formula	space group	case	method	remark	paramagnetic DMFT Seebeck coefficient at 600 K [μV K⁻¹]
ReNbCrBa2KO9	P3m1	double counting: fixed, bands: r2scan, kelvin: 600	r2SCAN+DMFT at 600 K with a fixed double counting, paramagnetic, with an assumed rate for phonons	sensitive to the assumed scattering	-22